Computed values

Task: estimate the DD-RSH-CAM result for a B interstitial (B_i) in ferroelectric Ta2Bi2SrO9.
Answer: nearest-neighbour B–O distance, charge state +3 1.35 Å and nearest-neighbour B–O distance, charge state +1 1.46 Å

Task: estimate the DD-RSH-CAM result for a B dopant on a Mg site (BMg) in orthorhombic ZnMgO2 (space group Pmc2_1) (chemically ordered alloy).
Answer: nearest-neighbour B–O distance, charge state +1 1.52 Å and off-center distance of the B dopant, charge state +1 0.03 Å